Compound & Symmetry & Case & Functional & Volume [Å³ per atom] \\
\hline
RhLa$_{2}$CaO$_{6}$ & No. 148 & (0001) in-plane biaxial strain of -0.75% & r²SCAN & 13.5 \\